First-principles data

Cu4ZnZr (#216), neutral missing zirconium atom, periodic cell with 24 atoms
functional: r²SCAN-L
DOS within ~0.4 eV of EF: 0.487 states/eV per atom